DFT results

1. MgRhAl5 (P4/mmm): DFT-r2SCAN cell volume per atom 17 A^3/atom
2. tetragonal BaMgSb₂ (I4/mmm): r2SCAN+rVV10 heat of formation -0.9 eV atom⁻¹
3. tetragonal InNi₉Sb₂ (P4/mmm): DFT-r2SCAN real relative permittivity (n² − k²) at 633 nm -13, ε″(633 nm) 20
4. orthorhombic AlGaSn₂Sr₃ (Imm2): DFT-r2SCAN computed SOC-corrected band gap 0.00 eV
5. cubic GeMg₃N (Pm3̄m): DFT-r2SCAN d_NN(Mg–N) 2.12 Å, d_NN(Mg–Ge) 3.00 Å
6. rhombohedral B₂BaO₆Ru (R3̄c): DFT-r2SCAN K_0 109 GPa
7. orthorhombic C₆H₃OP (Pnma): DFT-HSE06 computed min. direct gap 4.75 eV, computed SOC-corrected band gap 4.75 eV
8. Y2SnS (R3m): DFT-r2SCAN density of states at the Fermi level with spin-orbit coupling 0.55 per eV per atom
9. tetragonal AcOPRh (P4/nmm): DFT-r2SCAN heat of formation -2.2 eV atom⁻¹
10. rhombohedral Cl₆InNa₂Tl (R3): r2SCAN + SOC VB spin splitting 4 meV, conduction band spin-splitting energy 28 meV, spin-splitting coefficient α_CB 0.24 eV Å
11. trigonal Ru₃Sc₂Zr (P3̄m1): DFT-r2SCAN spectral position of the reflectivity minimum 740 nm, reflectance at the dip minimum 40 %
12. Cu3Bi (Pm-3m): DFT-r2SCAN interband part of Im ε(ω) at a photon energy of 3 eV 14, interband part of Im ε(ω) at a photon energy of 5 eV 6.3
13. rhombohedral KBBF (KBe₂(BO₃)F₂) (R32): DFT-r2SCAN elastic stiffness constant C11 240 GPa, elastic stiffness constant C12 65.6 GPa, elastic stiffness constant C13 19.2 GPa, elastic stiffness constant C33 28.4 GPa, elastic stiffness constant C44 21.9 GPa, elastic stiffness constant C14 6.5 GPa
14. tetragonal Ni₂ScSn₃ (I4/mmm): DFT-r2SCAN energy width ΔE of the hyperbolic window 0.00 eV, interband ε_2 averaged over 800–2500 nm 30
15. tetragonal Ba₂Ge₃SiZn₄ (P4̄m2): DFT-r2SCAN color coordinate L* 76, CIELAB a* (+ red, − green) -2, CIELAB b* (+ yellow, − blue) -5, C* 5
16. monoclinic Ni₅O₆ (C2/m): DFT-HSE06 magnitude of the largest Ni magnetic moment within atomic spheres 1.69 μ_B, magnitude of the largest O magnetic moment within atomic spheres 0.14 μ_B
17. orthorhombic CaGe₂La (Amm2): DFT-r2SCAN magnitude of e²qQ/h at the La site 24.7 MHz, La NQR frequency ν_NQR (highest line) 5.23 MHz
18. Ti2ZnIn (I4/mmm): DFT-r2SCAN PDOS(E_F) of titanium 3d orbitals per eV per atom of Ti 0.41, PDOS(E_F) of zinc 3d orbitals per eV per atom of Zn 0.009, PDOS(E_F) of indium 5s orbitals per eV per atom of In 0.003, PDOS(E_F) of indium 5p orbitals per eV per atom of In 0.15
19. tetragonal CaCu₂S₂ (I4₁/amd): r2SCAN + SOC VB spin splitting 0.00 meV, spin-splitting parameter α of the valence band 0.00 eV Å, conduction band spin-splitting energy 0.00 meV, spin-splitting coefficient α_CB 0.00 eV Å
20. Na4LiNi5O10 (C2/m): r2SCAN+U E above hull 13 meV atom⁻¹, density 4.78 g cm⁻³
21. monoclinic Cl₆NaSbTl₂ (P2₁/c): r2SCAN+rVV10 m_h at 12° to the (001) plane normal 3.9 m_e, hole effective mass along b 4.4 m_e, valence-band hole effective mass at an angle of 12° to a 11 m_e
22. orthorhombic CsF₄In (Pbcm): DFT-r2SCAN ⟨V_Bader⟩(Cs) 34.7 Å³, ⟨V_Bader⟩(In) 11.3 Å³, ⟨V_Bader⟩(F) 16.4 Å³
23. monoclinic CrTe₄V₂ (C2/m): r2SCAN + SOC magnetocrystalline anisotropy K 1.84 MJ/m³, MCA energy 0.66 meV per magnetic atom, magnetocrystalline anisotropy field μ₀H_A 8.6 T, hardness parameter κ 2.81, theoretical (BH)_max 58 kJ/m³, total spin magnetisation (μ₀M_spin) 0.54 T
24. orthorhombic SbSnTi₆ (Amm2): DFT-r2SCAN Ti–Ti nearest-neighbor distance 2.72 Å, d_NN(Ti–Sb) 2.84 Å, d_NN(Ti–Sn) 2.84 Å
25. hexagonal AuBaZn (P6₃/mmc): DFT-r2SCAN heat of formation -0.6 eV atom⁻¹
26. monoclinic CoHf₂Sb (P2₁/m): DFT-r2SCAN ⟨V_Bader⟩(Hf) 15.3 Å³, ⟨V_Bader⟩(Co) 19.1 Å³, ⟨V_Bader⟩(Sb) 27.7 Å³
27. tetragonal CMgSnY₂ (P4/mmm): DFT-r2SCAN (remark: metallic, and in good metals electrons carry most of the heat) K/μ 1.20, longitudinal speed of sound 5.88 km/s, v_t 3.69 km/s, average elastic wave velocity v_m 4.06 km/s, Debye temp. 435 K, lower limit of lattice thermal conductivity 0.96 W/(m K)
28. LaPdSbO6 (P-31c): DFT-r2SCAN 5d orbital population per La atom (occupied states) 1.0, band center ε_5d − E_VBM of occupied La states -2.89 eV, 4f orbital population per La atom (occupied states) 0.2, band center ε_4f − E_VBM of occupied La states -1.81 eV, 4d orbital population per Pd atom (occupied states) 7.8, band center ε_4d − E_VBM of occupied Pd states -3.37 eV
29. monoclinic F₈HfZn₂ (C2/m): DFT-r2SCAN VB1–VB2 splitting 0.00 eV
30. rhombohedral AmO₄Y (R3̄m): DFT-HSE06 computed min. direct gap 1.32 eV
31. triclinic CuLa₃Ru (P1̄): DFT-r2SCAN average Bader charge of La 0.92 e, average Bader charge of Ru -1.60 e, average Bader charge of Cu -1.17 e
32. hexagonal Ba₃P₄Sb₂Sr₃ (P6̄2m): r2SCAN+rVV10 shifted to the HSE06 gap computed onset energy in excess of the band gap E_g 0.72 eV, lowest photon energy with direct absorption coefficient α_dir ≥ 10 μm⁻¹ 2.04 eV